Simulation summary

1. wurtzite AlN (P63mc), Zn on Al's site next to a vacancy of N, charge -1, spin 1/2, about Cs symmetry, nucleus: Al with 3 N at 1.88 to 1.91 Å, with the most spin: DFT-HSE06 (remark: the sign means little, as η is near 1) quadrupole coupling eQVzz/h of ²⁷Al 5.54 MHz, field-gradient asymmetry η 0.90
2. amorphous SiO₂ surface model (OH coverage = 4.1 nm⁻²), band of the rock of CH3 bonded to Si (mixed with the antisymmetric Si-C stretch of CH3 bonded to Si; the 3rd highest in wavenumber of 3 such; one mode per cell) at the reacting site after the step O-H* + SiMe3(NEt2) → O-SiMe2(NEt2)* + CH4, A_cell = 1.5 nm²: DFT-PBEsol (remark: such values missed their lab check in r2SCAN+rVV10; one small patch, and a learned potential made the glass; the product may have lower forms) harmonic wavenumber 666 cm-1
3. gas-phase oxidative addition Pt(acac)2 + CH3CH2I → Pt(C2H5)(acac)2I, acac: acetylacetonate: transition-state theory with Eckart tunneling on r2SCAN-D4//ωB97X-D3(BJ) (remark: the same calculation in ωB97M-V missed its lab check on rates; may be far slower at low pressure; backside and radical paths weren't searched) log10 of the rate constant in cm³ molecule⁻¹ s⁻¹ (100 °C, high-pressure limit) -37.1, log10 of the rate constant in cm³ molecule⁻¹ s⁻¹ (200 °C, high-pressure limit) -32.3, log10 of the rate constant in cm³ molecule⁻¹ s⁻¹ (300 °C, high-pressure limit) -29.2, log10 of the rate constant in cm³ molecule⁻¹ s⁻¹ (400 °C, high-pressure limit) -26.9
4. surface-fluorinated monoclinic ZrO₂(-111) (F coverage: 18.0 atoms/nm²), reaction Zr* + 4 F* + 3 iPrOH(g) → Zr vacancy + ZrF(OiPr)3(g) + 3 HF(g) at a top Zr atom (originally bonded to 6 F; already out on the surface, 6.4 Å from its lattice site), on a reconstructed surface, cell area 1.33 nm²: ωB97M-V//r2SCAN+rVV10 (remark: r2SCAN+rVV10 missed its lab check on which materials etch; the surface has many rebuilt forms, and lower ones may exist; the surface is metastable, as it has a lower form) overall reaction energy per atom removed 3.70 eV
5. Sr/Ge co-substituted wurtzite AlN with cation-site fractions of 25% Sr and 25% Ge, zero stress, single Al₂₄Sr₁₂Ge₁₂N₄₈ SQS, monodomain state: r2SCAN+rVV10 (remark: not checked against measurements) elastic constant C11 234 GPa, elastic constant C12 115 GPa, elastic constant C13 87 GPa, elastic constant C33 251 GPa, elastic constant C44 70 GPa
6. GaN(10-10) terminated by one OH per top Ga and one H per top N, loaded with 8.1 HF/nm², removal of one surface atom as GaF3(g), A = 0.99 nm² per surface cell: RPBE//r2SCAN+rVV10 (remark: not checked against measurements; a rebuilt layer, which a real surface needn't reach; an upper bound) removal energy (at the easiest site found, with any ligands taken from the surface) 2.60 eV
7. cubic Y2O3 (Ia-3), Al on Y's site, charge -1, spin 1/2, on the Y site with 6 O at a mean 2.28 Å, about C1 symmetry, nucleus: O with 4 Y at 2.22 to 2.31 Å, 4.2 Å from the atom with the most spin: DFT-HSE06 net p spin on the atom (in its PAW sphere) 0.013 electrons
8. Cl interstitial defect in amorphous InGaZnO₄, at a site where it rests at charge -1 as a chloride ion, with Cl bonded to Zn at 2.63 Å, In at 2.69 Å, Zn at 2.81 Å, In at 2.96 Å, Fermi level at the conduction band minimum, against ½Cl2: DFT-HSE06 (remark: a learned potential made the glass; not checked against measurements; one site in one model) formation energy (charge -1) -0.79 eV
9. near-interface Si dangling bond (back bonds: 2 Si, 1 O) in HfO₂ on Si(001), 0.4 Å into the Si from interface 1, the upper (001) face of Si against HfO2, total charge -1, reaction: Si-H → H in one of that atom's back bonds: DFT-HSE06 (remark: one path at one site in one model; a carrier stays in the bands, so the reacting atoms have another charge; this method missed its lab check) forward barrier 1.96 eV, reverse barrier 0.07 eV, reaction energy (final less initial state) 1.88 eV
10. AlClF2 adsorbed on Al-terminated Ni2Al3(10-11): rev-vdW-DF2 zero-point energy change on adsorption 0.01 eV, net Bader charge on the adsorbate -1.42 e, work function change on adsorption (one adsorbate per 1.21 nm²) 0.79 eV, highest harmonic wavenumber of the adsorbate 539 cm-1
11. ferroelectric orthorhombic hafnium oxide, Y substituting for Hf: DD-RSH-CAM (remark: this method missed its lab check) transition level above valence band (+1/-1) 1.46 eV
12. amorphous In-Ga mixed oxide with a molar In-to-Ga ratio of 2:1, H atom (neighbours Ga at 1.59 Å (which has 3 O), In at 2.16 Å (5 O); nearest O at 2.31 and 2.36 Å) at an O vacancy with one H 2.7 Å away (charge 0; as H on metal; the missing O was bonded to 2 In and 2 Ga; the metals nearest to the vacant site are In at 1.9 Å, Ga at 2.1 Å, In at 2.2 Å, Ga at 2.5 Å and Ga at 3.6 Å): DFT-r2SCAN (remark: not checked against measurements; a learned potential made the glass; this form is never the stable one in HSE06) isotropic ¹H hyperfine coupling 84.6 MHz, principal ¹H hyperfine value (smallest in size) 81.6 MHz, principal ¹H hyperfine value (middle in size) 82.6 MHz, principal ¹H hyperfine value (largest in size) 89.6 MHz
13. bare (110) surface of RuO₂, ordered monolayer of the carboxylic acid C7H6O2 (R-COOH → RCOO* + H*, R = phenyl, H* on a surface anion), 5.1 molecules/nm², 2 per cell: optB88-vdW on rev-vdW-DF2 geometries (remark: not checked against measurements; r2SCAN+rVV10's magnetism here may be an artefact; not every molecule is bonded to the surface; protons moved, so the layer isn't quite the equation's product; without spin, though the layer may be magnetic) reaction energy per molecule (from the uncoated surface and the gas, negative if favourable) -2.34 eV
14. B-tantalum pentoxide, Co substituting for Ta: r2SCAN with HSE06 band edges (remark: less sure for a partly filled d or f shell; a charge may not be stable; the host's gap is unsure; this method missed its lab check) transition level above valence band (0/-1) 1.47 eV, transition level below conduction band (0/-1) 3.27 eV, transition level above valence band (-1/-2) 1.67 eV, transition level below conduction band (-1/-2) 3.07 eV
15. amorphous Ga-Zn oxide (Ga:Zn = 2:1), O atom (of a hydroxyl; neighbours Ga at 1.90 Å (which has 4 O), Zn at 2.11 Å (5 O), Zn at 2.14 Å (5 O); H at 1.000 Å; 1.0 Å from the defect) at interstitial H (charge +1; as a hydroxyl; nearest metals Ga at 2.3 Å, Zn at 2.4 Å, Ga at 2.5 Å, Ga at 2.5 Å and Zn at 2.6 Å), 1 eV broadening, energy scale calibrated to ZnO's measured peak: LAK with a full core hole on r2SCAN geometries (remark: such values missed their lab check; a learned potential made the glass) onset of the O K-edge absorption (where the cross-section reaches 0.25 Mb) 533.95 eV, centroid of the O K-edge absorption (over 528 to 548 eV) 539.77 eV, peak energy of the O K-edge absorption (1st of 2 peaks) 537.0 eV, peak energy of the O K-edge absorption (2nd of 2 peaks) 540.0 eV
16. HfN (Fm-3m), Fe migration by the vacancy mechanism, on Hf's site, paired with a vacancy of Hf: optB86b-vdW on r2SCAN geometries (remark: not checked against measurements; activation energies built on it missed their lab check) migration barrier (in all three dimensions) 3.08 eV, top of the highest hop in which the guest moves (above the lowest guest-vacancy pair) 3.08 eV